Crystal, Space group, Method, min. optical phonon freq. at Γ (imag. as negative) [1/cm]
Hf2S5SeTi, Cm, rVV10, -56.47